DFT results

1. Ga jump along Si(0)-Si(2+)-O in model B of the SiO2/Si(001) interface (entry 27, with Si-Si distance 2.36 Å and Si-O-Si angle 143°): PET-MAD (a learned potential) energy change in the hop 0.613 eV, migration barrier 0.712 eV
2. O–Si(IV)–O hop of boron around site 30 (∠Si–O–Si = 128° and 138°) in model B of amorphous SiO2 at an applied strain of +8.0%: PET-MAD (a learned potential) energy change in the hop -3.67 eV, migration barrier 1.45 eV
3. S hopping along Si⁰-Si²⁺-O at a Si(001)/SiO2 interface, model B (entry 55: Si-Si 2.36 Å, Si-O-Si 153°) at -1.5% strain: r2SCAN (CP2K, relaxed, arrangements: 3, mesh: 4) energy change in the hop 2.27 eV, migration barrier 3.07 eV
4. carbon moving from the NH-substituted O site past Si⁴⁺ to O at the interface between Si(001) and SiO2 (model A, Si–O–Si angles of 124° and 162° around site 3): PET-MAD (a learned potential) energy change in the hop -0.328 eV, migration barrier 2.91 eV